r2SCAN predicts that Sc<sub>2</sub>TiN<sub>3</sub> [No. 164] has a mean atomic volume of 10.7 Å³/atom.
r2SCAN gives HfTi<sub>3</sub>C<sub>2</sub>N<sub>2</sub> [No. 47] (+0.5% (001) biaxial strain) a DOS near E<sub>F</sub> (about ±0.2 eV) of 0.283 states/eV per atom, a total energy per atom referenced to zero strain of 0.926 meV/atom and a mean biaxial stress (tension positive) of 2.998 GPa.